When ordered Hg0.5Zn0.5Te (P6_3mc, #186) is calculated with PBEsol, the VRH shear modulus G is 16.90 GPa, the aggregate Young's modulus Y (VRH) is 45.01 GPa, the C11 is 66.59 GPa, the C12 is 35.61 GPa, the C13 is 29.05 GPa and the C33 is 80.40 GPa. We ran r2SCAN on RbAg3I6 (Cmmm, #65) and found that its mean atomic volume is 38.0 Å³/atom. When Zn3Al4Ga (R-3m) (+3.6% shear strain between [1-100] and [11-20]) is calculated with PET-OMAD-S (machine-learned potential), the strain energy per atom is 1.562 meV/atom and the shearing stress (τ) is 0.850 GPa. When NaCrTe2 (P-3m1, #164) is calculated with MGGAC, the me* is 0.67 m₀. We ran r²SCAN+SOC on Mn2Al2Si (P-3m1, #164) and found that its net spin moment is 0.96 μ_B/atom. When C12H24N2Te2 (P-1) is calculated with r²SCAN+D3(BJ), the mean atomic volume is 9.9 Å³/atom. We ran rev-vdW-DF2 on TaW3Se8 (P-6m2, #187) (-1% uniaxial strain along [11-20]) and found that its mean atomic volume is 20.8 Å³/atom. When KNaSrCaCl6 (R3) is calculated with HSE06, the E_form is -2.34 eV/atom. We ran HSE06@PBE on alpha-boron oxide (P3_121, #152) (started as P3121) and found that its computed direct gap Eg,dir is 8.789 eV. We ran PBEsol+DMFT on ZrMnRhGe (F-43m, #216) and found that its largest local d moment surviving at long times in the paramagnet is 0.417 μB and its maximum equal-time d-shell moment is 1.910 μB. We ran optB88-vdW on Sc3Hf2TaRu6 (Cmmm) and found that its DOS near EF (about ±0.4 eV) is 0.357 states/eV per atom. When W3Co4Ag (P3m1, #156) is calculated with PET-OMat-S (machine-learned potential) (remark: without LO-TO splitting), the ω_max(Γ) is 254 1/cm.